r2SCAN+rVV10 run on (101̄0) surface of AlN with one NH₂ group bonded to each outermost aluminum and one hydrogen atom to each outermost nitrogen, band of the symmetric N-H stretch of weakly hydrogen-bonded NH2 bonded to Al (4 modes per cell) at the reacting site after the step N-H* + MoO2Cl2 → N-MoO2Cl* + HCl, 0.9 nm² supercell (remark: the product may have lower forms) finished: hydrogen-bond length from H to Cl or N or O = 2.360 Å